Crystal  Space group  Functional  Result
Mg3CuSbF5  P1  r2SCAN+rVV10  ρ 4.45 g/cm³; energy above the convex hull of competing phases 72 meV atom⁻¹; cohesive energy (E_coh) 4.56 eV atom⁻¹; D(EF) 0.07 per eV per atom
Zn2Ba3O5  P4/mmm  r2SCAN  ρ 6.05 g/cm³; energy above the convex hull of competing phases 304 meV atom⁻¹; cohesive energy (E_coh) 4.40 eV atom⁻¹
SrCdAlF7  P21212  r2SCAN  ρ 4.78 g/cm³; energy above the convex hull of competing phases 18 meV atom⁻¹; cohesive energy (E_coh) 4.83 eV atom⁻¹
LiO2 (lithium superoxide)  Pbca  r2SCAN+rVV10  ρ 2.32 g/cm³; energy above the convex hull of competing phases 72 meV atom⁻¹; cohesive energy (E_coh) 3.41 eV atom⁻¹; D(EF) 0.11 per eV per atom
BiCu2O6P  Pnma  r2SCAN+U  ρ 6.44 g/cm³; energy above the convex hull of competing phases 12 meV atom⁻¹
B2O2S  P-1  r2SCAN  ρ 1.92 g/cm³; energy above the convex hull of competing phases 22 meV atom⁻¹; cohesive energy (E_coh) 6.04 eV atom⁻¹
Ta3TiN6  Cm  r2SCAN  ρ 9.49 g/cm³; cohesive energy (E_coh) 7.08 eV atom⁻¹; D(EF) 0.098 per eV per atom
Ga6CdGeAs8  P-42m  r2SCAN  ρ 5.34 g/cm³; energy above the convex hull of competing phases 19 meV atom⁻¹; cohesive energy (E_coh) 3.17 eV atom⁻¹